* BiRu₂Y₆ in Immm, No. 71: r2SCAN 4d orbital population per Y atom (occupied states) 2.0, barycentre of the filled part of the Y 4d band referenced to the Fermi energy -1.65 eV, 4d orbital population per Ru atom (occupied states) 7.5, barycentre of the filled part of the Ru 4d band referenced to the Fermi energy -2.02 eV, 6s orbital population per Bi atom (occupied states) 1.6, barycentre of the filled part of the Bi 6s band referenced to the Fermi energy -11.46 eV